Compound  Symmetry  System  Method  Remark  Highest-frequency Γ mode without LO–TO splitting [1/cm]
Sn₂PtCdO₆  Cmmm, No. 65  under uniaxial strain of -0.75% in the [001] direction  DFT (PBEsol)  without LO-TO splitting  705
YGeTe₃  P-31m, No. 162  -  r2SCAN+D3(BJ)  without LO-TO splitting  293